{"compound": "Mg-Ti compound MgTi4", "space_group": "No. 71", "method": "r2SCAN", "average Bader charge of Mg [e]": 1.32, "average Bader charge of Ti [e]": -0.33}
{"compound": "Ti6Ir2N (titanium iridium nitride)", "space_group": "No. 12", "method": "r2SCAN", "titanium 3d occupation number per atom": 2.8, "mean energy of the filled titanium 3d states measured from the Fermi level [eV]": -1.98, "iridium 5d occupation number per atom": 7.9, "mean energy of the filled iridium 5d states measured from the Fermi level [eV]": -3.22, "nitrogen 2p occupation number per atom": 4.1, "mean energy of the filled nitrogen 2p states measured from the Fermi level [eV]": -5.67}